Calculated properties

SiO2 layer on the (110) surface of silicon, added P atom (bonded to 2 O at 1.61 to 1.62 Å and 1 Si at 2.34 Å; 1.5 Å into the amorphous SiO2 from the interface) at a Si dangling bond (backed by two O and one Si) with P in place of the Si (charge 0; 1.5 Å into the amorphous SiO2 from the interface) in a stack by HSE06 (remark: one small model of the interface) => intrinsic-atomic-orbital (IAO) charge of P (ground state) 0.93 e